Calculated properties

## rhombohedral CuSbC<sub>2</sub>O<sub>6</sub> (R-3)
PBE+D3(BJ) results
remark: doubtful: it includes the strain energy of another functional's geometry
ΔE<sub>f</sub>: -1.08 eV per atom